First-principles data

DFT-PBEsol run on NaLiTa2O6 [R3] finished: electron band mass = 2.48 m₀
DFT-PBEsol run on Cs₂Pb₂Br₃Cl₃ [Fmmm] finished: electron band mass = 0.19 m₀
DFT-PBE run on Mg8ZnCdO10 [R-3m] finished: electron band mass = 0.61 m₀
DFT (LDA) run on BN [P-6m2], two-dimensional structure, layer number N = 1 finished: electron band mass = 0.92 m₀
r2SCAN+D3(BJ) run on ordered ZrS₀.₅Se₁.₅ [Cm], two-dimensional structure, 3-layer (remark: doubtful) finished: electron band mass = 0.44 m₀
rSCAN run on In₃Al₂GaN₆ [P31m] finished: electron band mass = 0.15 m₀
DFT-r2SCAN run on In₂Ga₃AlSb₂As₄ [Cm] (remark: doubtful: the gap is so narrow that the bands may be inverted) finished: electron band mass = 0.04 m₀
r2SCAN+D3(BJ) run on antimonselite (Sb₂Se₃), two-dimensional structure, layer number N = 1 finished: electron band mass = 0.15 m₀
DFT-r2SCAN run on Cd₃Hg₂S₄Se [R3m] finished: electron band mass = 0.06 m₀
DFT-PBEsol run on Al2TaVO8 [I-4] (remark: doubtful) finished: electron band mass = 4.75 m₀
PBE+D3(BJ) run on 3R-MoSe₂, two-dimensional structure, layer number N = 1 (remark: doubtful) finished: electron band mass = 0.58 m₀
r2SCAN+rVV10 run on WMo3S8 [Cm], sheet, 1 layer finished: electron band mass = 0.41 m₀
DFT-PBEsol run on SnGe₂S₆ [C2] finished: electron band mass = 0.35 m₀
DFT-PBE run on Te4Se5 [P1] finished: electron band mass = 0.14 m₀
DFT-r2SCAN run on CdGeBr₂Cl₄, two-dimensional structure finished: electron band mass = 4.03 m₀
DFT (LDA) run on ordered Cd₀.₇₅Hg₀.₂₅S [Cm] finished: electron band mass = 0.06 m₀
rev-vdW-DF2 run on Ge₄S₂SeTe [Pm], two-dimensional structure, layer number N = 1 finished: electron band mass = 0.21 m₀
revPBE+D3(BJ) run on As₂Se₃ [C2/m], two-dimensional structure, layer number N = 1 finished: electron band mass = 0.12 m₀
DFT-PBE run on AlP₃O₉ [Cc] finished: electron band mass = 0.54 m₀
DFT-PBE run on Hf₃SnSi₂Ge₂O₁₆ [Pmm2] finished: electron band mass = 0.36 m₀
r2SCAN+D3(BJ) run on Sn3GeS8 [P2/m], sheet, 1 layer finished: electron band mass = 0.39 m₀
DFT-PBE run on Ga₁₂Te₉Se₂S [P31m] (remark: doubtful) finished: electron band mass = 0.12 m₀
DFT-r2SCAN run on Rb₂Au₂I₃Cl₃ [P1] finished: electron band mass = 0.15 m₀
DFT-r2SCAN run on InGaTe₅ [I-4] (remark: doubtful) finished: electron band mass = 0.23 m₀
DFT (LDA) run on HfTiN₂Br₂ [P2₁/m] (remark: doubtful) finished: electron band mass = 0.43 m₀
DFT-PBE run on Cs₂Pb₂I₅Br [I4/mmm] finished: electron band mass = 0.18 m₀
DFT-PBE run on Zn₂AsI [P3m1] finished: electron band mass = 0.13 m₀
DFT-PBE run on HfZrGe2O8 [I-4] finished: electron band mass = 0.83 m₀
DFT-r2SCAN run on ordered GeS₀.₅Se₀.₅ [P2₁/m], two-dimensional structure, 4-layer finished: electron band mass = 1.81 m₀
DFT-PBE run on KAgAlF₅ [Pmmm] finished: electron band mass = 0.65 m₀
DFT-PBEsol run on Mg4SnGeSi2N8 [P1] finished: electron band mass = 0.29 m₀
DFT-PBEsol run on Cs2Pb2Cl3IBr2 [Pmm2] finished: electron band mass = 0.26 m₀